C5H7O2Tl [Iba2, No. 45]
functional: r2SCAN+rVV10
electron mass (along a): 0.70 m_e
electron mass (along c): 2.3 m_e

CsRbLi4Sb2 [Pmm2]
functional: r2SCAN+rVV10
electron mass (along b): 0.23 m_e
electron mass (along c): 0.28 m_e
electron mass (along a): 0.45 m_e

Th2Cs2S5 [Cmce, No. 64]
functional: r2SCAN+rVV10
electron mass (along c): 0.53 m_e
electron mass (along b): 0.56 m_e
electron mass (along a): 4.5 m_e

UTl3S4 [Cmmm, No. 65]
functional: r2SCAN+rVV10
electron mass (along a): 5.5 m_e
electron mass (along c): 8.6 m_e
electron mass (along b): 12 m_e

CrTlAsO6 [C2, No. 5]
functional: r2SCAN meta-GGA
electron mass (at 6° from the normal to the bc plane): 1.0 m_e
electron mass (at 6° from c): 2.5 m_e
electron mass (along b): 9.9 m_e

FeGeOSe [Pca21]
functional: r2SCAN+rVV10
electron mass (along c): 1.6 m_e
electron mass (along a): 12 m_e
electron mass (along b): 36 m_e

URbCl4 [C2/c, No. 15]
functional: r2SCAN+U
electron mass (along c): 0.12 m_e

K2TlUBr8 [P2/m]
functional: r2SCAN+U
electron mass (along b): 1.5 m_e
electron mass (at 4° from [101]): 4.4 m_e

UPb2O5 [C2/c, No. 15]
functional: r2SCAN meta-GGA
electron mass (along c): 14 m_e

V2ZnO4 [Cm, No. 8]
functional: r2SCAN+U
electron mass (along a): 12 m_e
electron mass (along b): 17 m_e

BiGaCo2Nb2 [I-42d, No. 122]
functional: r2SCAN meta-GGA
electron mass (in the ab plane): 1.3 m_e
electron mass (along c): 1.4 m_e

CuBiTlCl6 [C2, No. 5]
functional: r2SCAN+rVV10
electron mass (at 2° from the normal to the bc plane): 16 m_e

CoMoO3(SeO3)·H2O [P-1, No. 2]
functional: r2SCAN+U
electron mass (at 13° from the normal to the bc plane): 8.4 m_e
electron mass (at 12° from b): 18 m_e

KSrYB2O6 [P2_1/m, No. 11]
functional: r2SCAN meta-GGA
electron mass (at 14° from [10−1]): 0.44 m_e
electron mass (along b): 0.62 m_e
electron mass (along [101]): 0.62 m_e

C20H12CuN2O4 [C2/c]
functional: r2SCAN+rVV10
electron mass (along a): 8.5 m_e
electron mass (along b): 11 m_e

Y2TeS2 [Immm]
functional: r2SCAN+rVV10
electron mass (along a): 0.28 m_e
electron mass (along c): 0.64 m_e
electron mass (along b): 1.2 m_e

Cr2SrRb2O8 [R-3m, No. 166]
functional: r2SCAN meta-GGA
electron mass (in the ab plane): 4.5 m_e
electron mass (along c): 5.0 m_e

Cs3BO3 [Pbam]
functional: r2SCAN meta-GGA
electron mass (along c): 0.46 m_e
electron mass (along b): 0.49 m_e
electron mass (along a): 0.53 m_e

SnCaRa [Pnma, No. 62]
functional: r2SCAN meta-GGA
electron mass (along b): 0.15 m_e
electron mass (along c): 0.46 m_e
electron mass (along a): 0.76 m_e

PON [Cc]
functional: r2SCAN meta-GGA
electron mass (at 9° from the normal to the bc plane): 0.70 m_e
electron mass (along b): 0.99 m_e
electron mass (at 9° from c): 1.2 m_e

Sr4GeBr4 [C2/m, No. 12]
functional: r2SCAN+rVV10
electron mass (along b): 0.28 m_e
electron mass (at 18° from a): 0.50 m_e
electron mass (at 18° from the normal to the ab plane): 1.4 m_e

LiFe4CrO8 [C2/m]
functional: r2SCAN+U
electron mass (along b): 1.1 m_e
electron mass (at 3° from c): 3.4 m_e
electron mass (at 3° from the normal to the bc plane): 17 m_e

Ti2Na2As2O [I4/mmm, No. 139]
functional: r2SCAN meta-GGA
electron mass (in the ab plane): 0.63 m_e

CrZnO4 [Cmcm, No. 63]
functional: r2SCAN meta-GGA
electron mass (along b): 1.5 m_e
electron mass (along c): 2.2 m_e
electron mass (along a): 5.7 m_e